Computed values

Within r²SCAN+rVV10, the reaction Hf-O + CH3OH → Hf-OCH3 + H-O of one molecule with one Hf-O bond in vitreous HfO2 (at one 2.4 Å bond picked for a low transition state, with the attacked Hf bonded to 6 O, and the leaving O to 4 Hf at angles of 88°, 122° and 132° to the bond, with the molecule beside it, before it reacts) (remark: a learned potential made the glass; other bonds change too) is found to have a net charge on the attacked Hf by Bader partitioning of 2.67 e, a Bader charge q(O) of the leaving atom of -1.35 e, a Bader charge of the molecule-derived O of -1.25 e and a Bader charge of the transferred hydrogen of 0.65 e.